Computed values

Q: What does TASK on r2SCAN geometries give for tetragonal SnO2 (P42/mnm) doped with 8.6×10²⁰ cm⁻³ Sb (3.12% of the Sn sites) (periodic array of neutral dopants, at the undoped r2SCAN lattice, no spin-orbit coupling) (remark: not checked against measurements)?
A: The band velocity relative to the undoped band's (corrected for the array's band folding, at the Fermi surface) is 0.99, the spectral weight kept by the unfolded band (at the Fermi surface) is 91 %, the share of the band on Sb (at the Fermi surface) is 8.1 % and the share of the band on the replaced atom before doping (at the Fermi surface) is 1.7 %.